First-principles data

Formula	Case	Theory	Remark	Average bond length around Ce [Å]	Shortest bond length around Ce [Å]	Largest distance from Ce to a nearest neighbor [Å]	Ce displacement from the substitutional site [Å]	Magnetic moment per impurity atom [Bohr magnetons]	Mean undoped-host bond length at the substitution site [Å]
MgZnO2 (Pmc21) with Ce replacing 12.5% of the Mg atoms, i.e. 2.6×10²¹ Ce atoms per cm³	ordered alloy, periodic array of neutral dopants, at the undoped r2SCAN lattice, site symmetry m	DFT (r2SCAN)	not checked against measurements	2.239	2.228	2.269	0.08	1.08	1.964